{"compound": "In7GaAsSb7", "space_group": "P1, No. 1", "system": "neutral antisite Ga on the In sublattice (site 3 of 7), cell size N_atoms = 32", "method": "hybrid DFT (HSE06)", "theoretical width of the largest electronic gap close to EF [eV]": 0.212, "theoretical E_gap (HOMO-LUMO) [eV]": 0.212}